Within PET-OMAD-S (machine-learned potential), monoclinic ScTaGa2Si2 (space group C2) is found to have a volume of 15.9 Å³/atom.